compound & symmetry & method & bulk modulus B$_{0}$ [GPa] \\
\hline
Ga$_{2}$Co$_{3}$ & R$\bar{3}$m, #166 & DFT-PBEsol & 188 \\
CuHfGeAs & P4/nmm, #129 & DFT-r2SCAN & 130 \\
Te$_{2}$Se$_{4}$ & C2/m, #12 & r²SCAN+rVV10 & 13 \\
Ba3LaMo3O12 & R3c & r²SCAN+U & 37 \\
V$_{2}$KI$_{6}$ & C2/m, #12 & r²SCAN+U+rVV10 & 17 \\
InPd$_{2}$ & Pnma, #62 & r²SCAN+rVV10 & 156 \\
Al$_{13}$Fe$_{9}$Ge$_{2}$ & C2/m, #12 & DFT-r2SCAN & 123 \\
GaRu$_{3}$Fe$_{2}$ & P$\bar{3}$m1, #164 & DFT-r2SCAN & 232 \\
Ni$_{7}$Cu$_{2}$O$_{12}$ & C2/m, #12 & r²SCAN+U & 158 \\
Ta$_{3}$FeO$_{6}$F$_{6}$ & R3m, #160 & r²SCAN+U+rVV10 & 74 \\
Th2TeS & P63/mmc & r²SCAN+rVV10 & 97 \\
Mn$_{2}$NdLaAs$_{2}$Te$_{2}$ & P3m1, #156 & r²SCAN+rVV10 & 33 \\